WC predicts that TaCu2 intermetallic in Immm, No. 71 (remark: doubtful) has a density of states within about 0.2 eV of the Fermi level of 0.374 states/eV per atom.
PBEsol+SOC gives AmOCl in P4/nmm (+0.75% uniaxial strain along [110]) (remark: doubtful) a density of states within about 0.2 eV of the Fermi level of 1.558 states/eV per atom.